First-principles data

- Sc₄N₂S₃ (space group Pnna): r²SCAN total magnetic moment per atom 0.00 μ_B/atom